decomposition of surface-bound CH₃CH to surface-bound CH₃C and hydrogen adatom on Mo(321); rev-vdW-DF2 (remark: this method missed its lab check); activation barrier relative to the adsorbed reactant: 0.27 eV
the reaction SiHCH3* → CH3* + SiH* on Ru(0001); RPBE//rev-vdW-DF2 (remark: a bond is so stretched that an adsorbate may be little more than its pieces; the barrier may be far too high, as the path may not begin at the reactant's lowest pose); activation barrier relative to the adsorbed reactant: 1.29 eV